DFT results

Q: What does DD-PBE0 on HSE06 geometries give for the nitrogen–nitrogen complex (N$_\text{O}$–N$_\text{O}$) in orthorhombic HfO$_{2}$ (hafnia) in Pca2$_{1}$, orthorhombic (charge -1, spin 1/2, on the O site with 3 Hf at a mean 2.10 Å and the O site with 4 Hf at a mean 2.18 Å, about C1 symmetry, nucleus: Hf with 6 O at 2.04 to 2.27 Å and 1 N at 2.17 Å, 2.17 Å from the atom with the most spin) (remark: this charge is never the stable one; the electron may be partly the host's own)?
A: The local spin population from Voronoi analysis is -0.005 electrons.